Computed values

TASK run on 1T-PtS2 [P-3m1] finished: hole conductivity effective mass (directional harmonic mean) = 1.231 m_0
r2SCAN+rVV10+SOC run on trigonal Pb2SnSTe2 [P3m1] (remark: doubtful: the gap is so narrow that the bands may be inverted) finished: hole conductivity effective mass (directional harmonic mean) = 0.075 m_0
HSE06 run on NaAg2AsO4 [I-42m] (remark: doubtful) finished: hole conductivity effective mass (directional harmonic mean) = 2.875 m_0
r²SCAN run on orthorhombic Cs4CdHgTe4 [I222] (remark: doubtful) finished: hole conductivity effective mass (directional harmonic mean) = 1.386 m_0
r²SCAN run on monoclinic SrYCuSe3 [P21/m] (remark: doubtful) finished: hole conductivity effective mass (directional harmonic mean) = 0.885 m_0
PBEsol run on tetragonal LiCu2TaSe4 [P-42m] (remark: doubtful) finished: hole conductivity effective mass (directional harmonic mean) = 0.658 m_0
r2SCAN+rVV10 run on cubic TaRuFeAl [F-43m] finished: hole conductivity effective mass (directional harmonic mean) = 0.397 m_0
optB86b-vdW run on tetragonal Zn2OS [I-42d] finished: hole conductivity effective mass (directional harmonic mean) = 0.417 m_0
MS-PBEl run on orthorhombic Cs2CuAs [Cmcm] finished: hole conductivity effective mass (directional harmonic mean) = 1.309 m_0
HSE06 run on orthorhombic Ag2Al6AsP3Te4 [Fmm2] finished: hole conductivity effective mass (directional harmonic mean) = 0.619 m_0, mixing enthalpy with respect to P-4m2 AgAl3As2Te2 and P-4m2 AgAl3P2Te2 = 0.943 meV per atom
PBEsol run on rhombohedral BaBiSbB2O7 [R3] finished: hole conductivity effective mass (directional harmonic mean) = 1.186 m_0, maximum zone-centre phonon frequency ω_max of the modelled cell = 968.7 1/cm
PBEsol run on tetragonal YCuOSe [P4/nmm] finished: hole conductivity effective mass (directional harmonic mean) = 0.526 m_0
r²SCAN run on trigonal CsLiSnCl6 [P312] (remark: doubtful) finished: hole conductivity effective mass (directional harmonic mean) = 5.026 m_0
r2SCAN+D4 run on monoclinic KRb5Br6 [Cm] (remark: doubtful) finished: hole conductivity effective mass (directional harmonic mean) = 1.600 m_0
SCAN+rVV10 run on cubic Sr3CaO4 [Pm-3m] finished: hole conductivity effective mass (directional harmonic mean) = 0.897 m_0
PBEsol+D3(BJ) run on trigonal AlPSiS [P3m1], ultrathin sheet, thickness 1 layer finished: hole conductivity effective mass (directional harmonic mean) = 2.316 m_0
mBJ run on La2Si2O7 [C2/m] finished: hole conductivity effective mass (directional harmonic mean) = 2.931 m_0
PBEsol run on monoclinic LaBi3In4O12 [Pm] (remark: doubtful) finished: hole conductivity effective mass (directional harmonic mean) = 3.039 m_0
PBEsol run on In2Si2Te5S, ultrathin sheet finished: hole conductivity effective mass (directional harmonic mean) = 0.206 m_0
mBEEF run on rhombohedral CaTlInPbBr6 [R3] finished: hole conductivity effective mass (directional harmonic mean) = 4.090 m_0
LDA run on monoclinic HfSSe [C2/m] finished: hole conductivity effective mass (directional harmonic mean) = 0.266 m_0
r²SCAN run on orthorhombic RaAg2SiSe4 [I222] finished: hole conductivity effective mass (directional harmonic mean) = 0.390 m_0
r²SCAN run on InAl2P2As [I-4m2] finished: hole conductivity effective mass (directional harmonic mean) = 0.282 m_0
PBEsol run on monoclinic YGaCO [C2/m] finished: hole conductivity effective mass (directional harmonic mean) = 0.290 m_0